When the reaction O-SiH3* + H2Se → O-SiH2(SeH)* + H2 (co-reactant's ligand exchange; following O-H* + SiH3(NiPr2) → O-SiH3* + HNiPr2; the grafted Si is bonded to one O of the surface) on (101) surface of α-cristobalite SiO2 with 4.9 Q³ silanols per nm² (simulation cell of area 1.63 nm²) is calculated with r2SCAN+rVV10 (remark: this method missed its lab check on barriers), the barrier height ΔE‡ referenced to the adsorbed reactant state is 1.61 eV, the E(TS) − E(separated reactants) is 1.21 eV and the ΔE‡_rev (adsorbed products → TS) is 2.02 eV. When the etch step (*Ge)GeF3 → *GeF + GeF2(g) (GeF2 leaving; once the site has reacted with 2 HF) on Ge(111), with one H on each top Ge atom (1.25 nm² cell) is calculated with rev-vdW-DF2//r2SCAN+rVV10 (remark: r2SCAN+rVV10 missed its lab check on barriers), the activation energy barrier is 0.70 eV and the overall E_a (max. rise from any state to a later one, incl. desorption) is 0.73 eV. When the etch step (*N)SiCl3 + HCl(g) → *NH + SiCl4(g) (HCl breaking the last Si-N back bond; once the site has reacted with 2 HCl) on (0001)-oriented β-Si3N4 capped with Cl and NH at respective areal densities of 6.0 and 6.0 per nm² (in-plane cell area of 1.50 nm²) is calculated with HSE06-D3(BJ)//r2SCAN+rVV10 (remark: r2SCAN+rVV10 missed its lab check on barriers; includes the strain of a crowded layer), the ΔE‡ relative to the adsorbed reactants is 1.38 eV, the ΔE‡ measured from the separated reactants is 1.20 eV, the ΔE‡_rev (adsorbed products → TS) is 2.66 eV and the overall E_a (max. rise from any state to a later one, incl. desorption) is 1.38 eV. We ran HSE06-D3(BJ)//r2SCAN+rVV10 with a CCSD(T) cluster correction on the etch step (*Si)2(*SiH)Si• + CH3Cl(g) → (*Si)2(*SiH)SiCl + CH3(g) (the dangling bond taking Cl from CH3Cl) on Si(100)-(2×1):H with one H per dimer atom (in-plane cell area of 1.18 nm²) (remark: this method missed its lab check on barriers; semilocal DFT tends to lower or remove radicals' barriers) and found that its ΔE‡ relative to the adsorbed reactants is 0.58 eV, its ΔE‡ measured from the separated reactants is 0.32 eV, its ΔE‡_rev (adsorbed products → TS) is 0.94 eV and its overall E_a (max. rise from any state to a later one, incl. desorption) is 0.58 eV.